Crystal & Space group & Case & Theory & net spin moment [Bohr magnetons per atom] \\
\hline
ScFe$_2$O$_4$ & #88 & - & r2SCAN meta-GGA & 0.00 \\
VTaO$_4$ & #65 & +1% equibiaxial strain in (100) & DFT-LDA & 0.33 \\
ilmenite-type MnGeO3 & R-3 & at 10 GPa & LAK & 0.00 \\
CaMnO$_3$ & #221 & - & LDA+U & 0.00 \\